Calculated properties

Q: What does PET-MAD (a learned potential) give for a Σ7(0001) twist GB in ruthenium containing substitutional carbon at the compressed site?
A: The segregation energy per defect is 0.0219 eV and the excess volume is 0.373 Å.

Task: estimate the PET-MAD (a learned potential) result for a Σ7 (123) boundary in copper with sulfur replacing the host atom at its smallest-volume site.
Answer: segregation energy per defect -0.871 eV, boundary energy 0.34 J/m² and excess volume 0.798 Å

Q: What does PET-MAD (a learned potential) give for a Σ3(112) grain boundary in Cu with C in hole 3 and its roomy atom taken out and its tight atom taken out?
A: The segregation energy per defect is -0.425 eV, the boundary energy is 1.78 J/m² and the excess volume is 1.26 Å.

Task: estimate the r2SCAN result for a Σ13(134) grain boundary in Cu with O for its roomy atom and its tight atom taken out.
Answer: segregation energy per defect -0.828 eV, boundary energy 0.723 J/m², excess volume 0.737 Å and specific resistance 0.7587 fΩ m²